| crystal | symmetry | method | result |
|---|---|---|---|
| Cu₂GdSi₂ | #139 | r2SCAN | theoretical band gap 0.0 eV |
| As₂GdK₃S₈ | #15 | r2SCAN+rVV10 | theoretical band gap 2.0 eV |
| CeOs₂ | #227 | r2SCAN | volume 18 Å³/atom |
| GdNi₃Sn₄Ti₃ | #160 | r2SCAN | formation energy -0.5 eV/atom |
| BeO₆V₂ | #15 | r2SCAN | volume 14 Å³/atom |
| Na2PtS2 | Cmc21 | PBE | density 4.91 g/cm³; energy above competing phases -54 meV/atom; cohesive energy 3.64 eV/atom |
| Bi₂IO₄Y | #123 | r2SCAN | theoretical least direct gap 2.23 eV |
| double perovskite AlH₆K₂Li | - | r2SCAN | volume 12 Å³/atom |
| LaN₃Y₂ | #139 | r2SCAN | volume 16 Å³/atom |
| F₅O₄P₃ | #1 | r2SCAN+D4 | volume 14 Å³/atom |
| Be₃F₉KMg | #146 | r2SCAN | least principal strain coefficient in a field along the polar axis -1.0 pC/N; largest coupling of a shear thickness vibration 0.7 %; largest transverse coefficient e31,f of a clamped film 0.09 C/m²; largest harvesting figure e31,f²/ε 0.2 GPa |
| K3MoReO8 | R3m | r2SCAN | net magnetic moment 0.0 μB/atom |